Computed values

Formula  Case  Method  Remark  Lowest removal energy found among the sites, with any ligands supplied by the surface [eV]
Ge(100)-(2×1):H,OH (one OH and one H per dimer, every OH on the same side of the row) after substituting F for 2.3 OH per nm²  removal of one surface atom as GeF2(g), lateral cell area of 1.28 nm²  HSE06//r²SCAN+rVV10  not checked against measurements; an upper bound  3.61